Q: What does PBEsol give for ZrPd2P2 (P-3m1)?
A: The incompressibility is 163 GPa.

Task: estimate the HSE06 result for RbCd3ZnPAs2 (Pmm2).
Answer: theoretical band gap 0.83 eV